DFT results

one-shot HSE06 on r2SCAN+rVV10 orbitals and geometries run on a free-standing (110) film of 5 cation layers cut from monoclinic (P21/c) HfO2, bare (remark: not checked against measurements; the k-mesh can miss a band edge) finished: electron affinity Eea of the termination with the higher vacuum energy, using the bulk conduction band edge = 1.24 eV, electron affinity measured from the bulk EC to the lower of the two surface vacuum levels = 1.20 eV
r2SCAN+rVV10 run on free-standing (010) slab of polar orthorhombic (Pca21) Hf0.5Zr0.5O2 with 6 cation layers, polar along c, Hf and Zr ordered in alternate layers, after adsorption of 2 HF on each face of the 27 Å² cell (remark: not checked against measurements; sensitive to the arrangement of H; the k-mesh can miss a band edge) finished: depth of the bulk conduction band minimum below the mean vacuum level of the two faces = 3.36 eV